formula  theory  remark  result
amorphous Se₀.₅₅Te₀.₃₂Ge₀.₁₃  r²SCAN with HSE06's shift  a learned potential made the glass  index of refraction (n) for 1550 nm light 3.224
amorphous silicon boron oxynitride (Si₀.₈₆B₀.₁₄O₀.₁₈₉N₁.₁₆₁)  r²SCAN+rVV10  a learned potential made the glass  density ρ 2.907 g/cm^3; elastic modulus 222 GPa; average number of nearest neighbors per cation 3.90; bond length (mean) 1.701 Å; formation energy per atom (E_form) -1.26 eV per atom
amorphous Zn56Ge30W14 oxide  r²SCAN+rVV10  a learned potential made the glass  density ρ 5.463 g/cm^3; elastic modulus 72.1 GPa; average number of nearest neighbors per cation 4.46; bond length (mean) 1.901 Å; formation energy per atom (E_form) -1.79 eV per atom
amorphous Hf63Ti27Ta10 oxide  r2SCAN  a learned potential made the glass  static relative permittivity ε_r 20.2
amorphous Si38S33Se29  r²SCAN+rVV10  a learned potential made the glass  density ρ 2.481 g/cm^3; elastic modulus 16.8 GPa; mean coordination number (MCN) 2.76; bond length (mean) 2.224 Å; formation energy per atom (E_form) -0.467 eV per atom
amorphous Ge25Sb15Se60  r²SCAN with HSE06's shift  a learned potential made the glass  index of refraction (n) for 1550 nm light 2.899
amorphous Nb₀.₅La₀.₃Al₀.₂O₂  r²SCAN with HSE06's shift  a learned potential made the glass  theoretical E_g (Tauc) 4.58 eV; index of refraction (n) for 633 nm light 2.047
amorphous Si₀.₆₇K₀.₁₇Y₀.₁₆O₁.₆₇  r2SCAN  a learned potential made the glass  static relative permittivity ε_r 6.69
amorphous Ti88Pb12 oxide  r2SCAN  a learned potential made the glass  static relative permittivity ε_r 29.4
amorphous Si₀.₅Ba₀.₃₅Ti₀.₁₅O₁.₆₅  r²SCAN with HSE06's shift  a learned potential made the glass  theoretical E_g (Tauc) 4.44 eV; index of refraction (n) for 633 nm light 1.719
amorphous germanium-sulfur (50 at.% Ge and 50 at.% S)  r2SCAN  a learned potential made the glass  static relative permittivity ε_r 19.7
amorphous B₀.₃Y₀.₂₆Zr₀.₂₄Si₀.₂O₁.₇₂  r²SCAN+rVV10  a learned potential made the glass  density ρ 3.967 g/cm^3; elastic modulus 92.3 GPa; average number of nearest neighbors per cation 5.07; bond length (mean) 1.993 Å; formation energy per atom (E_form) -3.28 eV per atom
amorphous Se₀.₅₈Si₀.₄₂  r²SCAN with HSE06's shift  a learned potential made the glass; this method failed a lab check: Tauc gap, between like materials  theoretical E_g (Tauc) 2.44 eV
amorphous S₀.₄₂Ge₀.₄As₀.₁₈  HSE06  a learned potential made the glass  theoretical electronic band gap ignoring tail states 1.89 eV
amorphous arsenic-tellurium-selenium (60 at.% As, 20 at.% Te and 20 at.% Se)  a learned potential  -  density ρ 4.744 g/cm^3; total atomic number density 33.12 atoms/nm³; average CN 2.63
amorphous Zr₀.₆₅Ti₀.₂₂Bi₀.₁₃O₁.₉₄  r²SCAN+rVV10  a learned potential made the glass  density ρ 5.697 g/cm^3; elastic modulus 120 GPa; average number of nearest neighbors per cation 6.22; bond length (mean) 2.125 Å; formation energy per atom (E_form) -3.33 eV per atom
amorphous Ta52Hf30Pt18  r2SCAN  a learned potential made the glass  density ρ 15.94 g/cm^3; mean coordination number (MCN) 12.5; bond length (mean) 3.005 Å; formation energy per atom (E_form) -0.215 eV per atom
amorphous Ta₀.₅Ti₀.₃₇Bi₀.₁₃O₂.₁₉  r²SCAN with HSE06's shift  a learned potential made the glass  theoretical E_g (Tauc) 4.18 eV; index of refraction (n) for 633 nm light 2.236
amorphous hafnium zirconium yttrium oxynitride (Hf₀.₇₁Zr₀.₂Y₀.₀₉O₀.₇₈₂N₀.₇₈₂)  r²SCAN with HSE06's shift  a learned potential made the glass  theoretical E_g (Tauc) 3.10 eV; index of refraction (n) for 633 nm light 2.488
amorphous Si₀.₅₂Al₀.₂₉P₀.₁₉O₁.₉₅  r²SCAN with HSE06's shift  a learned potential made the glass  theoretical E_g (Tauc) 7.16 eV; index of refraction (n) for 633 nm light 1.496
amorphous S₀.₅₆As₀.₂₆Ge₀.₁₈  r²SCAN with HSE06's shift  a learned potential made the glass; this method failed a lab check: Tauc gap, between like materials  theoretical E_g (Tauc) 2.08 eV
amorphous Si₀.₅Ba₀.₂₅Zr₀.₂₅O₁.₇₅  r2SCAN  a learned potential made the glass  static relative permittivity ε_r 10.2
amorphous H₀.₅C₀.₃Si₀.₁₂O₀.₀₈ (density 2.108 g/cm³)  r²SCAN+rVV10  a learned potential made the glass  elastic modulus 106 GPa; bond length (mean) 1.700 Å; formation energy per atom (E_form) -0.341 eV per atom; calculated pressure 11 GPa
amorphous S₀.₄₈Ge₀.₃₂Te₀.₂  r²SCAN with HSE06's shift  a learned potential made the glass; this method failed a lab check: Tauc gap, between like materials  theoretical E_g (Tauc) 1.20 eV
amorphous silicon aluminum yttrium oxynitride (Si₀.₄₃₅Al₀.₄₀₅Y₀.₁₆O₁.₁₄₅N₀.₃₈₂)  a learned potential  -  density ρ 3.214 g/cm^3; total atomic number density 80.11 atoms/nm³; coordination number averaged over all cations 4.508
amorphous SiTiOx (Si:Ti = 90:10)  a learned potential  -  density ρ 2.229 g/cm^3; total atomic number density 64.88 atoms/nm³; coordination number averaged over all cations 4.015
amorphous Zn₀.₆₅W₀.₂Si₀.₁₅O₁.₅₅  r²SCAN+rVV10  a learned potential made the glass  density ρ 5.560 g/cm^3; elastic modulus 69.7 GPa; average number of nearest neighbors per cation 4.46; bond length (mean) 1.904 Å; formation energy per atom (E_form) -2.04 eV per atom
amorphous S₀.₈₂Ge₀.₁₈  r²SCAN+D3  a learned potential made the glass  theoretical electronic band gap ignoring tail states 2.45 eV
amorphous S₀.₅As₀.₄₅Se₀.₀₅  r²SCAN+rVV10  a learned potential made the glass  density ρ 3.339 g/cm^3; elastic modulus 14.5 GPa; mean coordination number (MCN) 2.44; bond length (mean) 2.314 Å; formation energy per atom (E_form) -0.0532 eV per atom
amorphous Sb50As15Te35  r²SCAN+rVV10  a learned potential made the glass  density ρ 5.920 g/cm^3; elastic modulus 25.6 GPa; mean coordination number (MCN) 2.81; bond length (mean) 2.834 Å; formation energy per atom (E_form) 0.0618 eV per atom
amorphous silicon oxynitride (SiON₀.₆₆₇)  r²SCAN+rVV10  a learned potential made the glass  density ρ 2.741 g/cm^3; elastic modulus 153 GPa; average number of nearest neighbors per cation 4.00; bond length (mean) 1.681 Å; formation energy per atom (E_form) -2.11 eV per atom
amorphous zinc tin indium oxide (Sn/(Zn+Sn+In) = 0.31, In/(Zn+Sn+In) = 0.09)  r²SCAN+rVV10  a learned potential made the glass  density ρ 6.185 g/cm^3; elastic modulus 108 GPa; average number of nearest neighbors per cation 4.91; bond length (mean) 2.039 Å; formation energy per atom (E_form) -1.66 eV per atom